Simulation summary

trigonal Gd3Te2Se (P-3m1) was studied in LDA (VWN) (remark: not the ground state), where its total magnetic moment per atom equals 3.4 μB per atom.

rhombohedral Pb4SnTe5 (R-3m) was studied in DFT (LDA) (remark: doubtful: it includes the strain energy of another functional's geometry), where its formation energy equals -0.3 eV atom⁻¹.

Within BEEF-vdW, FeSi-type RhSn is found to have a calculated band gap of 0.0 eV.

tetragonal ordered K0.5Rb0.5LiS (P4mm) was studied in DFT-PBEsol, where its formation energy equals -1.2 eV atom⁻¹.

Within DFT-PBEsol, orthorhombic Mg3Zn2Cu (Cmmm) is found to have a V/N of 16 Å3/atom.

Y2AgGa (P4/mmm) (on the lattice of Y2CuGa) was studied in DFT-PBEsol, where its electronic DOS in a window of about ±0.2 eV centered on the Fermi energy equals 0.701 states/eV per atom, its average electron speed at the Fermi level equals 3.350 10⁵ m/s, its direction-averaged ω_p equals 3.647 eV, its ħω_p,ab equals 3.647 eV, its ω_p ∥ c equals 3.646 eV and its direction-averaged ρλ equals 16.19 10⁻¹⁶ Ω m².

Within DFT-PBEsol, tetragonal BeCu2Br4 (I-42m) is found to have a low-frequency dielectric constant of 6.

Within HSEsol, LiSr2AgO4 (P4/mmm) (+1.5% uniaxial strain along [001]) (remark: without LO-TO splitting) is found to have a highest phonon wavenumber at q = 0 (without LO–TO splitting) of 626 cm-1.

tetragonal Na2SrSnS4 (I-42m) was studied in SevenNet-0+D3(BJ) (machine-learned potential) (remark: doubtful: the cell is unstable against strain in DFT), where its C11 equals 64.93 GPa, its C12 equals 16.26 GPa, its C13 equals 20.03 GPa, its C33 equals 78.33 GPa and its C44 equals 8.01 GPa.

orthorhombic MnNiO2 (Cmmm) was studied in DFT-HSE06 (remark: doubtful), where its V/N equals 10 Å3/atom.

Within DFT-r2SCAN, K2LiBi (Cmcm) is found to have a directionally averaged hole effective mass (harmonic mean) of 1.467 m_0 and a Γ-point frequency of the computational cell's topmost phonon branch of 424.9 cm-1.

ω-Nb (P6/mmm) (+3% uniaxial strain parallel to [1-100]) was studied in DFT-PBEsol, where its electronic DOS in a window of about ±0.2 eV centered on the Fermi energy equals 0.958 states/eV per atom, its average electron speed at the Fermi level equals 4.466 10⁵ m/s, its strain energy equals 7.737 meV atom⁻¹ and its σ (uniaxial, tension positive) equals 4.749 GPa.

orthorhombic Sc3IrGaAl2Ge2 (Amm2) was studied in DFT-PBEsol, where its lowest zone-centre optic mode frequency (negative when imaginary) equals 123.0 cm-1, its electron-phonon coupling strength λ equals 0.249 and its electron mean free path (EMFP) at 300 K equals 8.431 nm.

rhombohedral Zr2AlC (R3m) (at the lattice parameters of Ti2AlC) was studied in SevenNet-0 (machine-learned potential) (remark: without LO-TO splitting), where its highest phonon wavenumber at q = 0 (without LO–TO splitting) equals 584 cm-1.

Within optB86b-vdW+SOC, Ba2ZrFeO6 (Fm-3m) is found to have a total magnetic moment per atom of 0.2 μB per atom.

Within PBE0, tetragonal K2CdCl2Br2 (I4/mmm) (remark: without LO-TO splitting) is found to have a highest phonon wavenumber at q = 0 (without LO–TO splitting) of 237 cm-1.